Calculated properties

Q: What does DFT-PBE give for the (110) surface of rock-salt YN (space group Fm-3m) (5.1 Å film)?
A: The calculated band gap is 0.00 eV.
Experiment gives bulk YN (Fm-3m) a band gap of 1.5 eV.

Task: estimate the hybrid DFT (HSE06) result for the (10-10) surface of 2H-SiC (space group P63mc) (10.7 Å film, hydrogen-capped).
Answer: calculated band gap 3.72 eV
As measured, bulk SiC (2H, P63mc) has a band gap of 3.2 eV.